formula & space group & case & functional & remark & log10 of the equilibrium concentration of dissolved He in atoms per host atom at 100 °C & log10 of the equilibrium concentration of dissolved He in atoms per host atom at 400 °C & log10 of the equilibrium concentration of dissolved He in atoms per host atom at 800 °C \\
\hline
hexagonal Co & #194 & He interstitial defect, FM host, He pressure 1 bar, compound phases excluded & PBEsol on rescaled RPBE geometries & not checked against measurements & -69.1 & -40.9 & -27.7 \\